{"compound": "hexagonal BaAuO2", "space_group": "P63/mmc", "system": "shear strain of +3.38% between the [0001] and [11-20] directions", "method": "HISS", "calculated electronic band gap [eV]": 0.00}
{"compound": "tetragonal TiAgCu2", "space_group": "I4/mmm", "system": "constrained to the TiRhCu2 lattice", "method": "HISS+SOC", "calculated electronic band gap [eV]": 0.00}
{"compound": "monoclinic CaMgAg2", "space_group": "C2/m", "method": "HSE06", "calculated electronic band gap [eV]": 0.00}
{"compound": "orthorhombic ordered AlP0.5As0.5", "space_group": "Pmc21", "system": "under an applied pressure of 2 GPa", "method": "HSE06", "calculated electronic band gap [eV]": 2.37}